Calculated properties

## N vacancy close to the Si(001)/Si4O5N2 interface, 1.7 Å into the amorphous Si4O5N2 from interface 1, site bonded to 3 Si, EF at the VBM of Si, vs. N2 molecules
HSE06 results
remark: one site in one model; not checked against measurements
defect formation energy in charge state +1: 3.57 eV

## RhCl(PF3) adsorbed on Rh(111) precovered with 6.0 Cl per nm², 1.01 nm² cell
RPBE//rev-vdW-DF2 results
remark: the same calculation in rev-vdW-DF2 missed its lab check on clean surfaces; the layer rearranges into a higher form than its reference, and a lower one may exist; an adsorbed state may be short-lived
formation energy E_f with respect to solid rhodium and gaseous HCl, HF, PH3 and H2: 0.05 eV
change in adsorption energy relative to the clean surface (positive = weaker binding): 1.89 eV

## Cl interstitial in 1:4:1 (In:Ga:Zn) amorphous In-Ga-Zn oxide, three-coordinate chloride site when q = -1, r(Ga–Cl) = 2.40 Å, r(In–Cl) = 2.63 and 2.91 Å, EC − EF = 0, ½Cl2 reference state
DD-PBE0 results
remark: a learned potential made the glass; not checked against measurements; one site in one model
formation energy in charge state -1: -1.39 eV

## CH2CHCH_ads on molybdenum (110)
RPBE//rev-vdW-DF2 results
remark: the same calculation in rev-vdW-DF2 missed its lab check
E_f (vs. CH4(g), H2(g)): 2.65 eV